First-principles data

formula, space group, system, theory, result, experiment
Ag2LaMg, No. 166, -, DFT (r2SCAN), lowest optical phonon at the zone centre (negative if imaginary) 84.87 cm⁻¹, -
SnCdF6, No. 225, on the lattice of CaSnF6, PBEsol+D3(BJ)-ATM, lowest optical phonon at the zone centre (negative if imaginary) -33.64 cm⁻¹; mean electronic relative permittivity 2.142; long-wavelength refractive index (mean over directions) 1.464; birefringence (extraordinary less ordinary index) 0.000, -
AlZnCu4TiSc, No. 123, -, PET-OMAD-S (machine-learned potential), lowest optical phonon at the zone centre (negative if imaginary) 47.91 cm⁻¹, -
β-Co2As2O7, C2/m, at 10 GPa, DFT (r2SCAN), lowest optical phonon at the zone centre (negative if imaginary) -260.1 cm⁻¹, -
NbAg3SeTe3, No. 160, on the lattice of K3NbSeTe3, DFT (r2SCAN), lowest optical phonon at the zone centre (negative if imaginary) 21.46 cm⁻¹, -
B11 AuTi, No. 129, -, vdW-DF3-opt2, lowest optical phonon at the zone centre (negative if imaginary) 100.2 cm⁻¹, -
BiMgNa, No. 216, -, AM05, lowest optical phonon at the zone centre (negative if imaginary) 158.8 cm⁻¹, -
Sc2SrO4, No. 12, -, rVV10, lowest optical phonon at the zone centre (negative if imaginary) 45.08 cm⁻¹, -
AlGa3N3As, No. 156, -, MACE-MPA-0 (machine-learned potential), lowest optical phonon at the zone centre (negative if imaginary) 67.41 cm⁻¹, -
InGa3P3Sb, P3m1, on the lattice of InGa3As3Sb, hybrid DFT (HSE06), lowest optical phonon at the zone centre (negative if imaginary) 49.10 cm⁻¹, -
SnMoTi2, No. 40, -, MACE-MPA-0 (machine-learned potential), lowest optical phonon at the zone centre (negative if imaginary) 86.69 cm⁻¹, -
GeSe2, No. 140, -, SevenNet-l3i5 (machine-learned potential), lowest optical phonon at the zone centre (negative if imaginary) -52.47 cm⁻¹, -
MoP, No. 187, +2.4% shear strain between [11-20] and [0001], DFT (r2SCAN), lowest optical phonon at the zone centre (negative if imaginary) 381.8 cm⁻¹, -
BAl2N3, No. 9, +2% biaxial strain in the (100) plane, DFT (r2SCAN), lowest optical phonon at the zone centre (negative if imaginary) 257.7 cm⁻¹; mean electronic relative permittivity 4.534; long-wavelength refractive index (mean over directions) 2.129, -
Ni2CaSi2N, No. 139, -, DFT (r2SCAN), lowest optical phonon at the zone centre (negative if imaginary) 148.1 cm⁻¹, -
Pt3Mn, No. 221, on the lattice of MnFe3, hybrid DFT (HSE06), lowest optical phonon at the zone centre (negative if imaginary) 152.5 cm⁻¹, -
AgLiCu2Br4, I222, on the lattice of KLiCu2Br4, PET-OMAD-S (machine-learned potential), lowest optical phonon at the zone centre (negative if imaginary) -27.15 cm⁻¹, -
MgFePt2, P4/mmm, "+1% biaxial strain in the (001) plane, other dimensions held", DFT (r2SCAN), lowest optical phonon at the zone centre (negative if imaginary) 74.12 cm⁻¹, -
AlFeMnW, No. 216, -, DFT-PBEsol, lowest optical phonon at the zone centre (negative if imaginary) 186.7 cm⁻¹, -
Na3Rb2CsP2, No. 166, -, DFT-PBEsol, lowest optical phonon at the zone centre (negative if imaginary) -32.59 cm⁻¹, -
CoV3Hf2, No. 166, -1% uniaxial strain along [11-20], hybrid DFT (HSE06), lowest optical phonon at the zone centre (negative if imaginary) 37.10 cm⁻¹, -
CrNb3C4, No. 221, -2% biaxial strain in the (001) plane, PET-OMat-S (machine-learned potential), lowest optical phonon at the zone centre (negative if imaginary) -53.79 cm⁻¹, -
AgAuRb2Se2, No. 12, -, DFT (r2SCAN), lowest optical phonon at the zone centre (negative if imaginary) 20.98 cm⁻¹; mean electronic relative permittivity 4.219; long-wavelength refractive index (mean over directions) 2.054, -
InSrNaF6, No. 149, at 10 GPa, DFT (r2SCAN), lowest optical phonon at the zone centre (negative if imaginary) -96.26 cm⁻¹; mean electronic relative permittivity 2.125; long-wavelength refractive index (mean over directions) 1.458; birefringence (extraordinary less ordinary index) -0.022, -
GaNiO3, No. 194, "+1% biaxial strain in the (11-20) plane, other dimensions held", SevenNet-0 (machine-learned potential), lowest optical phonon at the zone centre (negative if imaginary) 61.12 cm⁻¹, -
CdNaPO4, No. 82, -1.5% biaxial strain in the (100) plane, DFT (r2SCAN), lowest optical phonon at the zone centre (negative if imaginary) 99.14 cm⁻¹; mean electronic relative permittivity 2.468; long-wavelength refractive index (mean over directions) 1.571, -
Sr3Sb2O8, No. 166, -, HISS+SOC, lowest optical phonon at the zone centre (negative if imaginary) -104.5 cm⁻¹, -
ZnGaInO4, No. 160, -, r2SCAN+D3(BJ), lowest optical phonon at the zone centre (negative if imaginary) 89.94 cm⁻¹; mean electronic relative permittivity 4.059; long-wavelength refractive index (mean over directions) 2.015, ZnGaInO4 (phase not stated): electronic permittivity = 3.6
ordered Mg0.8Zn0.2O, No. 166, at 12 GPa, DFT-PBEsol, lowest optical phonon at the zone centre (negative if imaginary) 125.7 cm⁻¹; mean lattice thermal conductivity at 300 K 22.45 W/(m K); lattice thermal conductivity across the c axis at 300 K 27.38 W/(m K); lattice thermal conductivity along the c axis at 300 K 12.59 W/(m K); mean lattice thermal conductivity at 300 K with a single isotope of each element 24.27 W/(m K), -
Al2PtNi, No. 119, -, hybrid DFT (HSE06), lowest optical phonon at the zone centre (negative if imaginary) 138.4 cm⁻¹, -
ordered Cd0.2Hg0.8S, No. 44, -, PET-OMat-S (machine-learned potential), lowest optical phonon at the zone centre (negative if imaginary) 25.21 cm⁻¹; mean lattice thermal conductivity at 300 K 0.987 W/(m K); mean lattice thermal conductivity at 300 K with a single isotope of each element 0.991 W/(m K), -
scheelite-type CaMoO4, I41/a, "+3% uniaxial strain along [110], other dimensions held", hybrid DFT (HSE06), lowest optical phonon at the zone centre (negative if imaginary) 117.8 cm⁻¹, -